DFT results

monoclinic NiMnS4 (space group C2/m) by r2SCAN+rVV10 => mean atomic volume 17.2 Å^3/atom
weberite Ca2Sb2O7, Sb-on-Ca antisite, site 4a at 0 0 0 by r2SCAN with HSE06 band edges (remark: further charges may be stable) => zero-phonon transition energy for electron capture by the q = +3 defect 2.06 eV, structural relaxation energy after a defect of charge +3 captures an electron 1.08 eV, mean energy of the phonons coupled to electron capture by a center of charge +3 52 meV, lower bound on the Huang–Rhys factor S for electron capture in charge state +3 20.8, configuration-coordinate crossing-point barrier for electron capture by the +3 charge state 0.23 eV, photoluminescence peak energy for radiative recombination of a conduction-band electron with the defect in charge state +3 0.99 eV
(110) monoclinic KHoW2O8 surface (space group C2/c), O-terminated, with 2 O beneath by r2SCAN (remark: 4f levels left out) => occupied surface-state energy referenced to the valence band top 0.41 eV, direction-averaged surface stress (tensile positive) 1.2 N/m
monoclinic Ti2SbS6 (space group C2/m) by r2SCAN+rVV10 => monolayer thickness t (top to bottom atomic plane) 2.91 Å, layer strain upon isolation from the bulk 0.0 %, bulk layer spacing d 5.94 Å, shortest distance between atoms in adjacent layers 3.47 Å